| compound | system | functional | remark | energy of the heaped or upright form less the flat-lying form [eV] |
|---|---|---|---|---|
| Al 4-mer on Si(111) with a complete CH3 termination of one CH3 on every top Si atom | without surface reaction | HSE06+D3(BJ)//r²SCAN+rVV10 | the same calculation in r2SCAN+rVV10 missed its lab check | 0.04 |
| Ag_5 on clean TiN(100) | without surface reaction | DFT (PBEsol) | the same calculation in r2SCAN+rVV10 missed its lab check; a larger cell may hold a lower, longer shape | 0.00 |
| In_6 cluster on monolayer MoS2 | without surface reaction | DFT (PBEsol) | the same calculation in r2SCAN+rVV10 missed its lab check; a larger cell may hold a lower, longer shape | -0.18 |
| Cu3 adsorbed on the fluorinated α-Al2O3(0001) surface with 15.3 bridging F atoms per nm² | without surface reaction | rev-vdW-DF2 | the same calculation in r2SCAN+rVV10 missed its lab check | -0.10 |
| 2-atom rhodium nucleus on α-cristobalite SiO2(101) bearing 4.9 single (non-geminal) silanols per nm² | without surface reaction | rev-vdW-DF2 | the same calculation in r2SCAN+rVV10 missed its lab check; rests on an intact structure that is metastable against reacting with the surface | 0.06 |
| Co_6 cluster on monolayer WS2 | without surface reaction | rev-vdW-DF2 | the same calculation in r2SCAN+rVV10 missed its lab check; rests on an intact structure that is metastable against reacting with the surface | -1.90 |
| a 3-atom Fe cluster on bare monoclinic HfO2(-111) | unreacted with the surface | r²SCAN+rVV10 | this method missed its lab check | 0.96 |
| a 6-atom Zn cluster on Ru(0001) | unreacted with the surface | DFT (PBEsol) | the same calculation in r2SCAN+rVV10 missed its lab check; a larger cell may hold a lower, longer shape | 1.03 |